Calculated properties

## (110)-oriented silicon in which every top surface atom carries one H atom, etch step (*Si)(*SiH)2Si• + CHF3(g) → (*Si)(*SiH)2SiF + CHF2(g) (the dangling bond taking F from CHF3), in-plane cell area of 1.25 nm²
r²SCAN+rVV10 results
Δμ_z per cell (TS − initial surface, z pointing out of the surface): 0.17 e Å
Hirshfeld charge on the reacting Si atom at the transition state: 0.08 e
Hirshfeld charge on the reacting C atom at the transition state: 0.23 e
Hirshfeld charge on the reacting F atom at the transition state: -0.15 e
outward dipole difference per cell, μ_final − μ_initial, between the surfaces after and before the step, with any gaseous product desorbed: -0.09 e Å

## (110) face of In0.5Ga0.5As with no preadsorbed species, etch step Cl2(g) → Cl (on 1 As) + Cl (on 1 Ga) (Cl2 breaking its Cl-Cl bond), in-plane cell area of 1.46 nm²
r²SCAN+rVV10 results
remark: the alloy is an ordered stand-in
Δμ_z per cell (TS − initial surface, z pointing out of the surface): -0.41 e Å
Δμ_z per cell (surface with adsorbed products − initial surface, z pointing out of the surface): -0.37 e Å

## Si0.5Ge0.5(100)-(2×1):H (one H per dimer atom), etch step (*Ge)(*Si)(*SiH)GeH + H2O(g) → (*Si)(*SiH)GeH(OH) + *GeH (H2O breaking the Ge-Ge back bond), bond cleavage at the Ge initially bound to H (1.54 Å), Si (2.40 Å), Si (2.46 Å) and Ge (2.44 Å), the broken bond being 2.44 Å long, 1.22 nm² cell
r²SCAN+rVV10 results
remark: one random arrangement of the alloy
Δμ_z per cell (TS − initial surface, z pointing out of the surface): 0.16 e Å
Hirshfeld charge on the reacting O atom at the transition state: -0.19 e
Hirshfeld charge on the reacting H atom at the transition state: 0.03 e
Δμ_z per cell (surface with adsorbed products − initial surface, z pointing out of the surface): 0.09 e Å

## (110)-oriented germanium in which every top surface atom carries one H atom, etch step (*Ge)(*GeH)2Ge• + SF4(g) → (*Ge)(*GeH)2GeF + SF3(g) (the dangling bond taking F from SF4), in-plane cell area of 1.36 nm²
r²SCAN+rVV10 results
Δμ_z per cell (TS − initial surface, z pointing out of the surface): -0.35 e Å
Hirshfeld charge on the reacting Ge atom at the transition state: 0.10 e
Hirshfeld charge on the reacting S atom at the transition state: 0.41 e
Hirshfeld charge on the reacting F atom at the transition state: -0.17 e

## β-Si3N4(10-10) with 4.5 × 10¹⁴ NH2/cm² and 4.5 × 10¹⁴ NH/cm², etch step (*N)3SiF + HF(g) → (*N)2SiF2 + *NH (HF breaking the Si-N back bond), in-plane cell area of 1.32 nm²
r²SCAN+rVV10 results
Δμ_z per cell (surface with adsorbed products − initial surface, z pointing out of the surface): -0.01 e Å